DFT results

CrMnP₈ (P1); r2SCAN+rVV10; G-modulus: 110 GPa; Young's modulus E: 255 GPa
Lu2O3 (Pbcn); GGA-PBE; G-modulus: 75 GPa; Young's modulus E: 194 GPa [measured: Lu2O3 (Ia-3): Young's modulus 178 GPa (ceramic); Lu2O3 (Mn2O3 type, Ia-3): shear modulus 69.31 GPa (polycrystal, 293 K, 96% dense, resonance)]